Computed values

PbSn (R-3m), +3% biaxial strain in the (10-10) plane
functional: DFT (PBE)
strain normal to the (10-10) plane: -3.856 %